{"formula": "AgCu2Al4", "sg": "I4mm", "case": "(100) surface, 4.1 Å film", "xc": "GGA-PBEsol", "remark": "doubtful: the cell's symmetry or starting geometry may have kept it from a lower structure", "DOS near EF (about ±0.2 eV) [states/eV per atom]": 0.392}
{"formula": "Sc3P", "sg": "Pnma", "case": "(010) surface, 12.4 Å film", "xc": "r²SCAN", "DOS near EF (about ±0.2 eV) [states/eV per atom]": 1.093}